{"formula": "ordered InSe0.5S0.5", "case": "free-standing 2D crystal", "xc": "r2SCAN", "electron effective mass [m_e]": 0.23}
{"formula": "ordered Cd0.5Zn0.5Si2O5", "sg": "Amm2, #38", "xc": "r2SCAN", "electron effective mass [m_e]": 0.44}
{"formula": "PbSe", "sg": "Cmcm", "case": "on the lattice of PbS", "xc": "rev-vdW-DF2", "electron effective mass [m_e]": 0.16, "measured": "unstrained PbSe (Fm-3m): electron mass = 0.07 m_e (300 K)"}
{"formula": "ordered Hf0.5Zr0.25Ti0.25O2", "sg": "Cmmm, #65", "xc": "LAK", "remark": "doubtful", "electron effective mass [m_e]": 1.38}
{"formula": "zirconium(IV) bromide (ZrBr4)", "sg": "P2/c, #13", "case": "under biaxial strain of -3% in the (001) plane", "xc": "rev-vdW-DF2", "remark": "doubtful", "electron effective mass [m_e]": 2.89}
{"formula": "ordered Zr0.25Ti0.75O2", "sg": "Cm, #8", "case": "under biaxial strain of +3% in the (010) plane", "xc": "PBEsol", "electron effective mass [m_e]": 0.82}
{"formula": "ordered GaP0.125As0.75Sb0.125", "sg": "Pmm2, #25", "xc": "PBE", "electron effective mass [m_e]": 0.03}
{"formula": "Ge2SbScTe5", "sg": "P3m1, #156", "xc": "LDA", "remark": "doubtful", "electron effective mass [m_e]": 0.27}
{"formula": "ordered W0.5Mo0.5S1.75Se0.25", "sg": "Pm, #6", "case": "(001)-plane biaxial strain: -1.5%, cell clamped out of plane", "xc": "LDA", "remark": "doubtful: the k-points may have missed a band edge, or a crossing of bands", "electron effective mass [m_e]": 0.48}
{"formula": "PbBrI", "case": "sheet", "xc": "PBEsol", "electron effective mass [m_e]": 0.29}
{"formula": "NaSb", "sg": "P2_1/c, #14", "case": "(100)-plane biaxial strain: -2.4%, cell clamped out of plane", "xc": "r2SCAN+rVV10", "electron effective mass [m_e]": 0.28}
{"formula": "O6Si2Zr", "sg": "C222, #21", "xc": "PBE", "electron effective mass [m_e]": 0.64}